Calculated properties

When rhombohedral ZnSc2GeO6 (space group R3) is calculated with r2SCAN, the vibrational contribution to the free energy at 50 K is 69 meV/atom, the vibrational contribution to the free energy at 100 K is 68 meV/atom, the vibrational contribution to the free energy at 200 K is 60 meV/atom, the vibrational contribution to the free energy at 298 K is 46 meV/atom, the vibrational contribution to the free energy at 600 K is -34 meV/atom and the vibrational contribution to the free energy at 1000 K is -195 meV/atom. When Ti3N (space group R-3c) is calculated with r2SCAN, the phonon cutoff energy is 73 meV.